| Compound | Symmetry | Case | Functional | Remark | Result |
|---|---|---|---|---|---|
| clean Mo(110) surface | - | band of the C-H stretch of CH2 bonded to C and two Mo (the lower in wavenumber of 2 such; one mode per cell) at the reacting site after the step Et* → CH2=CH2* + H* (earlier: Et is adsorbed alone), computational cell 1.1 nm² in area | r2SCAN+rVV10 | such values missed their lab check in r2SCAN+rVV10; the product may have lower forms | harmonic normal-mode frequency 2675 cm-1; ν_anh (Morse estimate) 2541 cm-1; harmonic wavenumber with deuterium substituted for hydrogen 1957 cm-1 |
| α-cristobalite SiO2(101) with 4.9 single silanols per nm² | - | band of the O-H stretch of hydrogen-bonded OH bonded to Si (one mode per cell) at the reacting site after the step O-HfCl3* + tBuOH → O-HfCl2(OtBu)* + HCl (earlier: HfCl4 binds at O-H and loses Cl as HCl), 1.6 nm² cell | rev-vdW-DF2 | such values missed their lab check in r2SCAN+rVV10; the product may have lower forms | harmonic normal-mode frequency 3200 cm-1 |
| clean Ru(0001) surface | - | band of the skeletal bend at N bonded to two C, Ru and Ti (2 modes per cell) at the reacting site after the step Ti(NMe2)4 → Ti(NMe2)3* + NMe2*, computational cell 1.0 nm² in area | r2SCAN+rVV10 | such values missed their lab check in r2SCAN+rVV10; the product may have lower forms | intensity-weighted average harmonic wavenumber 455 cm-1; harmonic wavenumber with deuterium substituted for hydrogen 398 cm-1 |
| wurtzite AlN | P63mc | B on Al's site next to Ga on Al's site, charge 0, Cs symmetry, local vibrational mode: the only one, mainly a stretch of N-B, in a phonon gap | PBEsol at r2SCAN's lattice | its lab check passed, but had no case like this | mode frequency (harmonic) 616 cm-1 |
| zincblende AlAs | F-43m | oxygen–beryllium defect pair (O_As–Be_Al), charge 0, C3v symmetry, local vibrational mode: the 7th highest of 7, 2-fold degenerate, in a phonon gap | r²SCAN | its lab check passed, but had no case like this | mode frequency (harmonic) 246 cm-1; harmonic frequency ω with the defect oxygen atom labeled as ¹⁸O instead of ¹⁶O 244 cm-1 |
| hydroxylated m-HfO₂(001) with 7.6 bridging OH/nm² | - | loss peak (mostly the O-H stretch of weakly hydrogen-bonded OH bonded to two Hf) in the infrared difference spectrum (after less before, reacting groups only, field normal to the surface, 20 cm-1 line width) of the step O-H* + O-MoO2Cl* → (O)2MoO2* + HCl (earlier: MoO2Cl2 binds at O-H and loses Cl as HCl), computational cell 1.1 nm² in area | r2SCAN+rVV10 | such values missed their lab check in r2SCAN+rVV10; the product may have lower forms | harmonic normal-mode frequency 3734 cm-1 |
| wurtzite GaN | P63mc | Li on Ga's site next to Mg on Ga's site, charge -1, C1 but nearly Cs symmetry, local vibrational mode: the 5th highest of 5, in a phonon gap | r²SCAN | its lab check passed, but had no case like this; a nearby empty level may soften the modes too much | mode frequency (harmonic) 365 cm-1; harmonic mode frequency ω (defect Li as ⁶Li instead of ⁷Li) 378 cm-1 |
| 4H-SiC | - | phosphorus–phosphorus defect pair (P_Si–P_C), 4H polytype, charge 0, Cs symmetry, local vibrational mode: the 2nd highest of 3, mostly of atoms other than the defect's P, in a phonon gap | HSE06 at r2SCAN's lattice | its lab check passed, but had no case like this | mode frequency (harmonic) 722 cm-1 |
| amorphous InGaZnO4 with 6.9 OH per nm² | - | band of the bend of OH bonded to Ga and In (the 4th highest in wavenumber of 4 such; one mode per cell) at the reacting site before the step O-H* + MoO2Cl2 → O-MoO2Cl* + HCl, 1.2 nm² cell | rev-vdW-DF2 | such values missed their lab check in r2SCAN+rVV10; one small patch, and a learned potential made the glass; less sure, as it couples to atoms that were held | harmonic normal-mode frequency 393 cm-1 |
| 2×1-reconstructed (100) face of silicon with each row consisting of identically oriented OH–Si–Si–H dimers | - | band of the Si-O stretch of OH bonded to Si (3 modes per cell) at the reacting site before the step O-H* + HfCl4 → O-HfCl3* + HCl, computational cell 1.2 nm² in area | rev-vdW-DF2 | - | intensity-weighted average harmonic wavenumber 788 cm-1 |
| hexagonal La2O3 | P-3m1 | Al on La's site next to Zr on La's site, charge +1, C1 but nearly Cs symmetry, local vibrational mode: the highest of 4 found about its light atoms | RPBE at r2SCAN's lattice | its lab check passed, but had no case like this | mode frequency (harmonic) 687 cm-1 |
| hydroxylated α-Al2O3(0001), with 15.3 bridging OH per nm² | - | loss peak (mostly the umbrella of CH3 bonded to Si) in the infrared difference spectrum (after less before, reacting groups only, field normal to the surface, 20 cm-1 line width) of the step O-SiMe3* + ZnEt2 → O-ZnEt* + SiMe3Et (earlier: SiMe3(NMe2) binds at O-H and loses NMe2 as HNMe2), 1.4 nm² cell | r2SCAN+rVV10 | such values missed their lab check in r2SCAN+rVV10; the product may have lower forms | harmonic normal-mode frequency 1257 cm-1 |
| adsorbate-free β-Si₃N₄(0001) surface | - | band of the antisymmetric Si-N stretch of N bonded to three Si (mixed with the skeletal bend at Si bonded to four N; the lower in wavenumber of 2 such; one mode per cell) at the reacting site after the step SiMe3(NMe2) → SiMe3* + NMe2*, computational cell 1.5 nm² in area | rev-vdW-DF2 | such values missed their lab check in r2SCAN+rVV10; the product may have lower forms | harmonic normal-mode frequency 840 cm-1 |
| bare Ir(111) | - | band of the twist of CH2 bonded to C and Ir (mixed with the bend of CH bonded to two C, Ir and Pt; one mode per cell) at the reacting site after the step Pt(MeCp)Me3 → C9H15Pt* + H* (Pt(MeCp)Me3 dissociates at a C-H bond of the ring's methyl), 1.0 nm² cell | r2SCAN+rVV10 | such values missed their lab check in r2SCAN+rVV10; the product may have lower forms | harmonic normal-mode frequency 1016 cm-1; harmonic wavenumber with deuterium substituted for hydrogen 770 cm-1 |
| Si₀.₅Ge₀.₅(100) bearing OH at the Si end and H at the Ge end of each dimer, zigzagging along the dimer row | - | band of the Si-O stretch of OH bonded to Si (mixed with the bend of OH bonded to Si; motion of the slab's own bonds; 2 modes per cell) at the reacting site after the step O-H* + SiMe3(NMe2) → O-SiMe3* + HNMe2, computational cell 1.2 nm² in area | GGA-PBEsol | one random arrangement of the alloy; the product may have lower forms | intensity-weighted average harmonic wavenumber 789 cm-1 |
| W(110) covered by half a monolayer of O in 3-fold hollow sites with (2×1) periodicity | - | band of the antisymmetric C-H stretch of CH3 bonded to Si (6 modes per cell) at the reacting site after the step SiMe3(NMe2) → SiMe3* + NMe2*, computational cell 1.1 nm² in area | r2SCAN+rVV10 | such values missed their lab check in r2SCAN+rVV10; the product may have lower forms | intensity-weighted average harmonic wavenumber 3087 cm-1; ν_anh (Morse estimate) 2960 cm-1; harmonic wavenumber with deuterium substituted for hydrogen 2282 cm-1 |
| hydroxylated bixbyite In2O3(111), with 3.4 bridging OH per nm² | - | band of the symmetric Hf-Cl stretch of Cl bonded to Hf (mixed with the antisymmetric In-O stretch of OH bonded to three In; one mode per cell) at the reacting site after the step O-H* + HfCl4 → O-HfCl3* + HCl, 1.8 nm² cell | r2SCAN+rVV10 | such values missed their lab check in r2SCAN+rVV10; the product may have lower forms; less sure, as it couples to atoms that were held | harmonic normal-mode frequency 332 cm-1; harmonic wavenumber with deuterium substituted for hydrogen 327 cm-1 |
| zincblende InP | - | selenium–beryllium defect pair (Se_P–Be_In), charge 0, C3v symmetry, local vibrational mode: the 2nd highest of 4 | RPBE at r2SCAN's lattice | may lie within the host's longitudinal optical band | harmonic vibrational frequency (64-site supercell, single k-point) 381 cm-1 |